crystal  system  functional  remark  ⁶⁹Ga isotropic hyperfine coupling [MHz]  anisotropic part (A∥ − a_iso)/2 of the ⁶⁹Ga hyperfine interaction [MHz]
GaN  point defect Co_{Ga}, charge +1, spin 5/2, about C3v symmetry, nucleus: Ga with 4 N at 1.93 to 1.98 Å, 3.2 Å from the atom with the most spin, mean of 6 alike  HSE06  the isotropic part lacks core polarization  -3.34  1.48